Calculated properties

When Ag₄Cu₃ in I4/mmm, no. 139 is calculated with DFT-PBEsol, the DOS within ~0.2 eV of E_F is 0.281 states/eV per atom.
We ran DFT-r2SCAN on Se substituting for Te (site 7 of 7) in MgHg6Te7 in Cm (1 in 21) and found that its lattice parameter a is 8.016 Å, its unit-cell parameter b is 4.628 Å, its c lattice constant is 26.53 Å, its average distance from the dopant site to its 4 nearest neighbors is 2.716 Å and its change in cell volume per atom is -0.847 %.
When ZrRhGa in Amm2, no. 38 is calculated with DFT-HSE06, the theoretical bandgap energy is 0.00 eV.
We ran DFT-HSE06 on the (110) surface plane of Rh₂CoSe₆ in C2/m, no. 12 (3.6-Å-thick slab) and found that its total magnetic moment per atom is 0.16 μB/atom.
We ran DFT-HSE06 on the (11-20) surface of MgZrO3 in R-3 (5.3 Å film) and found that its γ_surf is 1.07 J m-2.
We ran HISS on a V_Zr⁰ center in ZrNiCu₄ in F-43m, no. 216 (24-atom supercell) and found that its DOS within ~0.4 eV of E_F is 0.374 states/eV per atom.
We ran vdW-DF3-opt2 on a sheet of HfZrS2Se2 in Cm (3 layers) and found that its conduction band minimum below the vacuum level is 5.35 eV.
We ran DFT-HSE06 on the (110) surface plane of TaPtAl in F-43m, no. 216 (6.4-Å-thick slab) and found that its theoretical bandgap energy is 0.00 eV.
When the (0001) surface plane of MnCo₃ in R-3m, no. 166 (15.8-Å-thick slab) is calculated with DFT-r2SCAN (remark: doubtful), the workfunction is 5.09 eV.
When Cd₃S₂Te in P6₃mc, no. 186 is calculated with r2SCAN+rVV10, the V/N is 28.0 Å^3/atom.
We ran r2SCAN+SOC on Ta₅As₂P₃ in P-6m2, no. 187 and found that its DOS within ~0.4 eV of E_F is 0.153 states/eV per atom.
When the (101) surface plane of Ba₅CaMg₄ in P4/mmm, no. 123 (8.4-Å-thick slab) is calculated with BEEF-vdW (remark: doubtful: it includes the strain energy of another functional's geometry), the γ_surf is 0.50 J m-2.
When a V_Pd⁰ center (site 5 of 5) in Pd₁₂AgSn₃ in P4/mmm, no. 123 (32-atom supercell) is calculated with DFT-HSE06, the DOS within ~0.4 eV of E_F is 0.438 states/eV per atom.
When a Cu_Ni center (next to 4 Fe, 4 Ni and 4 Pt) in MnFe₂Pt₂Ni₅ in P4/mmm, no. 123 (20% Cu-doped) is calculated with DFT-r2SCAN, the DOS within ~0.4 eV of E_F is 0.834 states/eV per atom, the spin polarisation in the vicinity of the Fermi level is -45.37 %, the total spin magnetic moment of the cell is 12.71 Bohr magnetons and the maximum site-projected spin moment is 3.640 Bohr magnetons.
When the (10-10) surface plane of CoCuSn₂ in P-3m1, no. 164 (13.8-Å-thick slab) is calculated with DFT-r2SCAN, the workfunction is 4.37 eV.
We ran DFT-r2SCAN on Ag substituting for Cu in Ba2CuO4 in I4/mmm (1 in 5) and found that its DOS within ~0.4 eV of E_F is 0.481 states/eV per atom.
We ran HISS on Cs2RbScF6 in Fm-3m and found that its theoretical bandgap energy is 9.74 eV.
When NbWIrO9 in P3 is calculated with DFT-PBEsol, the DOS within ~0.4 eV of E_F is 0.347 states/eV per atom.
We ran DFT-PBEsol on an Au_Hg center (site 3 of 4) in CdHg₂Te₃ in P3m1, no. 156 (1-in-12 replacement) and found that its theoretical HOMO-LUMO energy gap ΔE_HL is 0.000 eV.
When a Ti_Pt center in NiAs-type PtSn in P6₃/mmc, no. 194 (1-in-16 replacement) is calculated with DFT-r2SCAN, the lattice parameter a is 4.148 Å, the c lattice constant is 5.491 Å, the average distance from the dopant site to its 8 nearest neighbors is 2.783 Å and the change in cell volume per atom is 0.816 %.
When a W_Ta center in Cr₂Ta₂C₃ in P-1, no. 2 (1-in-10 replacement) is calculated with DFT-r2SCAN, the lattice parameter a is 3.015 Å, the unit-cell parameter b is 5.132 Å, the c lattice constant is 5.374 Å, the average distance from the dopant site to its 5 nearest neighbors is 2.169 Å and the change in cell volume per atom is -0.466 %.
We ran DFT-r2SCAN on Zn₂AlNO₂ in Cmc2₁, no. 36 and found that its V/N is 11.3 Å^3/atom.
We ran DFT-r2SCAN on a V_C⁰ center (next to 2 Hf and 4 Ti) in HfTi₃C₂ in P-3m1, no. 164 (36-atom cell, μ_i = μ_i(pure element)) and found that its formation enthalpy is 2.80 eV.
When a Zn_Ga center (site 2 of 4) in Ga₄Al₄As₅Sb₃ in P3m1, no. 156 (1-in-12 replacement) is calculated with DFT-r2SCAN (remark: doubtful), the total spin magnetic moment of the cell is 0.405 Bohr magnetons and the maximum site-projected spin moment is 0.035 Bohr magnetons.